First-principles data

Q: What does RPBE give for orthorhombic Sc$_2$InN$_3$ (space group #71)?
A: The volume per atom is 12.3 Å^3/atom.

Q: What does DFT (PBEsol) give for cubic CoCdCr$_4$O$_8$ (space group #216) (remark: not the ground state)?
A: The volume per atom is 10.8 Å^3/atom.

Task: estimate the DFT (PBEsol) result for monoclinic ordered Mg$_{0.5}$Zn$_{0.5}$Se (space group #8).
Answer: volume per atom 24.3 Å^3/atom

Task: estimate the EAM (force field) result for orthorhombic CoPtNi (space group #44) (+2% biaxial strain in the (001) plane).
Answer: volume per atom 12.2 Å^3/atom